| compound | symmetry | theory | result |
|---|---|---|---|
| Sc4TiN5 | I4/mmm | GGA-PBEsol | elastic stiffness coefficient c33 465.9 GPa; elastic stiffness coefficient c44 177.1 GPa; Hill-averaged Poisson ratio 0.192; polycrystalline longitudinal elastic wave velocity vl 10.00 km s⁻¹; shear sound speed (polycrystalline) 6.176 km s⁻¹; Debye temperature ΘD from the average sound velocity 920.1 K |
| ordered Hf0.75Ti0.25Te2 | R-3m | rev-vdW-DF2 | elastic stiffness coefficient c33 37.21 GPa; elastic stiffness coefficient c44 5.98 GPa; Hill-averaged Poisson ratio 0.284 |
| LaCoIrGe2 | I-4m2 | GGA-PBEsol | elastic stiffness coefficient c33 184.3 GPa; elastic stiffness coefficient c44 90.54 GPa; Hill-averaged Poisson ratio 0.264; polycrystalline longitudinal elastic wave velocity vl 4.824 km s⁻¹; shear sound speed (polycrystalline) 2.731 km s⁻¹; Debye temperature ΘD from the average sound velocity 348.2 K |
| Ti6In2N | P4/mmm | GGA-PBEsol | elastic stiffness coefficient c33 165.7 GPa; elastic stiffness coefficient c44 83.40 GPa; Hill-averaged Poisson ratio 0.316 |
| YRhBi2 | P4/nmm | GGA-PBEsol | elastic stiffness coefficient c33 120.0 GPa; elastic stiffness coefficient c44 27.51 GPa; Hill-averaged Poisson ratio 0.333; polycrystalline longitudinal elastic wave velocity vl 3.283 km s⁻¹; shear sound speed (polycrystalline) 1.643 km s⁻¹; Debye temperature ΘD from the average sound velocity 190.7 K |
| Pd4Pt4In | I4/mmm | GGA-PBEsol | elastic stiffness coefficient c33 279.8 GPa; elastic stiffness coefficient c44 99.48 GPa; largest normal-mode wavenumber at the simulation cell's Brillouin-zone center 199.0 cm-1; ΔH_mix relative to Pt8In (I4/mmm) and Pd8In (I4/mmm) -31.41 meV per atom; Hill-averaged Poisson ratio 0.363; polycrystalline longitudinal elastic wave velocity vl 4.434 km s⁻¹ |
| Sc4Ga2O | I4/mmm | GGA-PBEsol | elastic stiffness coefficient c33 158.9 GPa; elastic stiffness coefficient c44 31.27 GPa; Hill-averaged Poisson ratio 0.267; polycrystalline longitudinal elastic wave velocity vl 6.063 km s⁻¹; shear sound speed (polycrystalline) 3.417 km s⁻¹; Debye temperature ΘD from the average sound velocity 431.9 K |
| CaLaYAg | P4mm | GGA-PBEsol | elastic stiffness coefficient c33 35.47 GPa; elastic stiffness coefficient c44 24.88 GPa; Hill-averaged Poisson ratio 0.300; polycrystalline longitudinal elastic wave velocity vl 3.225 km s⁻¹; shear sound speed (polycrystalline) 1.723 km s⁻¹; Debye temperature ΘD from the average sound velocity 185.7 K |
| LaPd2Ga | P63/mmc | GGA-PBEsol | elastic stiffness coefficient c33 119.3 GPa; elastic stiffness coefficient c44 30.09 GPa; Hill-averaged Poisson ratio 0.342; polycrystalline longitudinal elastic wave velocity vl 4.038 km s⁻¹; shear sound speed (polycrystalline) 1.977 km s⁻¹; Debye temperature ΘD from the average sound velocity 243.9 K |
| PtNi12Sb3 | P4/mmm | GGA-PBEsol | elastic stiffness coefficient c33 285.3 GPa; elastic stiffness coefficient c44 98.83 GPa; Hill-averaged Poisson ratio 0.320 |
| Rb2TeCl6 | I4/m | GGA-PBEsol | elastic stiffness coefficient c33 14.28 GPa; elastic stiffness coefficient c44 4.28 GPa; Hill-averaged Poisson ratio 0.319; polycrystalline longitudinal elastic wave velocity vl 2.352 km s⁻¹; shear sound speed (polycrystalline) 1.214 km s⁻¹; Debye temperature ΘD from the average sound velocity 130.7 K |
| Nb2FePtSn2 | I-42d | GGA-PBEsol | elastic stiffness coefficient c33 278.7 GPa; elastic stiffness coefficient c44 69.78 GPa; Hill-averaged Poisson ratio 0.321; polycrystalline longitudinal elastic wave velocity vl 5.160 km s⁻¹; shear sound speed (polycrystalline) 2.647 km s⁻¹; Debye temperature ΘD from the average sound velocity 333.3 K |
| ordered Hf0.5Zr0.5As0.5P0.5 | P-6m2 | GGA-PBEsol | elastic stiffness coefficient c33 248.4 GPa; elastic stiffness coefficient c44 135.4 GPa; Hill-averaged Poisson ratio 0.253; polycrystalline longitudinal elastic wave velocity vl 5.512 km s⁻¹; shear sound speed (polycrystalline) 3.168 km s⁻¹; Debye temperature ΘD from the average sound velocity 395.6 K |
| YNi2Al2 | I4/mmm | GGA-PBEsol | elastic stiffness coefficient c33 153.6 GPa; elastic stiffness coefficient c44 40.43 GPa; Hill-averaged Poisson ratio 0.378; polycrystalline longitudinal elastic wave velocity vl 5.361 km s⁻¹; shear sound speed (polycrystalline) 2.377 km s⁻¹; Debye temperature ΘD from the average sound velocity 317.0 K |
| BaCaZn | P4/mmm | HSE | elastic stiffness coefficient c33 26.98 GPa; elastic stiffness coefficient c44 11.34 GPa; Hill-averaged Poisson ratio 0.219 |
| Hf4Ru5Sn | P4/mmm | GGA-PBEsol | elastic stiffness coefficient c33 396.6 GPa; elastic stiffness coefficient c44 88.21 GPa; Hill-averaged Poisson ratio 0.288; polycrystalline longitudinal elastic wave velocity vl 5.113 km s⁻¹; shear sound speed (polycrystalline) 2.788 km s⁻¹; Debye temperature ΘD from the average sound velocity 364.1 K |